Calculated properties

compound; space group; functional; remark; electron band mass [m₀]
rhombohedral Bi2ScAlO6; R-3, rhombohedral; r2SCAN+rVV10; -; 0.51
monoclinic TiPt2S3Se3; Cm, monoclinic; r2SCAN+D3(BJ); doubtful; 1.02
rhombohedral HgMg2S2Se; R3m, rhombohedral; DFT-r2SCAN; -; 0.16
Cs2Ag2HfS4; C222; DFT-PBEsol; -; 0.34
tetragonal Al2SnS; I-42d, tetragonal; DFT-PBEsol; -; 0.30
InAl4PSb4; I-4; DFT-r2SCAN; -; 0.31
SrSb2HfO6; R3; HISS; doubtful; 0.75
rhombohedral Sr2HgO3; R-3m, rhombohedral; mTASK; -; 1.26